With MACE-MPA-0 (machine-learned potential), we obtain for substitutional Ga on the Si site (GaSi) in GeO4Si in Cmmm (1 in 4) a substitution energy of 3.52 eV.
Calculations on In3GaSe4 in Pm with PBE+D3(BJ) yield a lattice constant a of 6.884 Å, a lattice constant b of 3.967 Å, a lattice constant c of 8.541 Å, a density of 5.401 g/cm³, a mean distance to the nearest neighbour of 2.589 Å and a β of the conventional cell of 105.8 °.
Experimentally, WO2Cl2 (phase not stated) has a formation enthalpy of -791 kJ/mol (single crystal). Calculations on tungstyl chloride (WO2Cl2) in Pmc21 with r2SCAN meta-GGA (remark: doubtful: it includes the strain energy of another functional's geometry) yield a formation energy of -1.79 eV/atom.
With PBE+D3(BJ), we obtain for substitutional Br on the Se site (BrSe) (next to 3 Ga) in GaInSe2 in P63mc (under -1.5% of biaxial strain in the (0001) plane, 6.25% Br) (remark: doubtful) a net spin moment of the cell of 0.118 μB and a largest spin moment on one atom of 0.009 μB.
Calculations on a neutral Ti vacancy (site 2 of 3) in Ti3PtSi4 in Pm (32-atom cell, from the pure elements) with r2SCAN meta-GGA (remark: doubtful: it includes the strain energy of another functional's geometry) yield a formation energy of 1.72 eV.
Calculations on a N2NbV(110) slab in Cmc21 (11.8 Å film) with DFT (PBE) yield a density of states within about 0.2 eV of the Fermi level of 0.504 states/eV per atom.
With DFT (PBE), we obtain for a MoNbW(010) slab in Fmm2 (4.5 Å film) (remark: doubtful: it includes the strain energy of another functional's geometry) a surface energy of 2.77 J/m2.
With DFT (PBEsol), we obtain for substitutional In on the Ge site (InGe) in alpha-quartz germanium(IV) oxide (1 in 9) a substitution energy of 3.48 eV.
With r2SCAN meta-GGA, we obtain for substitutional Cd on the Ga site (CdGa) in GaIn2Sb3 in Cm (1 in 5) (remark: doubtful) a substitution energy of 0.42 eV.
With DFT (PBEsol), we obtain for substitutional Pb on the Li site (PbLi) in layered lithium cobalt dioxide (1 in 7) a lattice constant a of 2.888 Å, a lattice constant c of 14.45 Å, a mean distance from the doped site to its 6 nearest neighbours of 2.311 Å and a change in volume per atom of 10.20 %.
Calculations on an atomically thin sheet of HfSSe in P3m1 (1 layer) with r²SCAN+rVV10 yield a calculated smallest direct gap of 1.927 eV.
Calculations on the (100) surface of PbFBr in P4/nmm (10.4 Å film) with DFT (PBEsol) yield a calculated smallest direct gap of 2.759 eV.